CrNbO₅ (space group Pnma, orthorhombic) was studied in r2SCAN+U+rVV10, where its crystallographic density Dx equals 3.29 g/cm^3, its decomposition energy ΔEd (compound minus competing phases) equals 123 meV atom⁻¹ and its electronic DOS g(EF) equals 0.18 per eV per atom.

Within r2SCAN, SrCdAlF7 (space group Pnma) is found to have a crystallographic density Dx of 4.45 g/cm^3, a decomposition energy ΔEd (compound minus competing phases) of 15 meV atom⁻¹ and a cohesive energy of the solid of 4.83 eV/atom.